{"compound": "La2NiS(001) surface", "space_group": "Cmcm", "system": "film thickness 6.2 Å", "method": "HSE06", "remark": "doubtful: it includes the strain energy of another functional's geometry", "surface energy [J/m²]": 1.0}
{"compound": "AuAg3In8(111) surface", "space_group": "Pm-3m", "system": "film thickness 7.6 Å", "method": "HSE06", "remark": "doubtful: it includes the strain energy of another functional's geometry", "surface energy [J/m²]": 0.5}
{"compound": "HfZrAg(110) surface", "space_group": "I4mm", "system": "film thickness 11.3 Å", "method": "r2SCAN", "surface energy [J/m²]": 2.0}
{"compound": "La4Zn2In(0001) surface", "space_group": "R-3m", "system": "film thickness 8.4 Å", "method": "HSE03", "remark": "doubtful: it includes the strain energy of another functional's geometry", "surface energy [J/m²]": 0.7}
{"compound": "Pt5Ni4(100) surface", "space_group": "C2/m", "system": "film thickness 8.0 Å", "method": "r2SCAN+rVV10", "surface energy [J/m²]": 2.3}
{"compound": "Hf2NiAg3(110) surface", "space_group": "P4mm", "system": "film thickness 7.2 Å", "method": "PBEsol", "surface energy [J/m²]": 1.6}
{"compound": "Y2Pt6Si(0001) surface", "space_group": "R-3m", "system": "film thickness 17.3 Å", "method": "HSE06", "remark": "doubtful: it includes the strain energy of another functional's geometry", "surface energy [J/m²]": 0.9}
{"compound": "Ta2MoO6(001) surface", "space_group": "P42/mnm", "system": "film thickness 12.8 Å", "method": "PET-MAD-S 1.6 (machine-learned potential)", "surface energy [J/m²]": 2.4}